Simulation summary

InGa₃(BO₃)₄ (C2/c) | r²SCAN+rVV10 | bulk modulus: 203 GPa
Pd₂PtBi₂Sb (P6₃/mmc) | r²SCAN+rVV10 | volume: 21.8 Å³ per atom
La₂Te₃O₁₂ (C2/c) | HSE06 | net magnetic moment: 0.00 μB per atom
Mn₂Fe₇Si₃(010) slab (P2₁/m) | r2SCAN | work function: 4.63 eV